tetragonal Ir₂MnNi (P4/mmm), 193Ir Mössbauer spectrum by r2SCAN → isomeric shift of iridium referred to Ir metal 0.73 mm/s
rhombohedral AlLaPdPt (R3m) by r2SCAN → interband imaginary permittivity ε″ at 3 eV 12, interband imaginary permittivity ε″ at 5 eV 6.6
NaSrIrH6 (F-43m) by HSE06 → calculated energy gap 4.75 eV
tetragonal In₄MgSn₄ (I4/mmm) by r2SCAN → bare plasma frequency ω_pl 7.30 eV, root mean square (RMS) electron velocity on the Fermi surface 10.6 ×10⁵ m/s, ρ_0 × λ 10.3 ×10⁻¹⁶ Ω m², minimum plasma frequency 6.91 eV, maximum plasma frequency 7.49 eV, figure of merit ρλ along the optimal transport axis 9.93 ×10⁻¹⁶ Ω m²